DFT results

PBEsol predicts that Hf2MoWO10 (hafnium molybdenum tungsten oxide) (space group No. 6) has a ΔE_mix vs. Pm HfWO5 and Pm HfMoO5 of 0.970 meV per atom.